Calculated properties

Rh(acac)3 adsorbed on Rh(111) precovered with 1.3 acac per nm², 1.57 nm² cell, acac: acetylacetonate; rev-vdW-DF2; shortest bond from adsorbate C to surface Rh: 2.15 Å; shortest bond from adsorbate O to surface Rh: 2.05 Å; longest C-C bond length within the adsorbate: 1.52 Å; longest Rh-O bond length within the adsorbate: 2.09 Å; longest C-O bond length within the adsorbate: 1.42 Å